[Rh(C₅H₇O₂)(H₂O)₄]²⁺ in aqueous solution, octahedral, singlet, ligand bound by 2 carbonyl O; ligand, in any protonation state: acetylacetonate
functional: B3LYP-D4/C-PCM with 12 explicit outer waters
average of the Rh–O(C=O) bond lengths: 1.996 angstrom
mean Rh–O(water) bond distance: 2.059 angstrom
number of hydrogen bonds donated to outer-sphere water molecules: 8
number of solute–outer water hydrogen bonds with the solute as acceptor: 4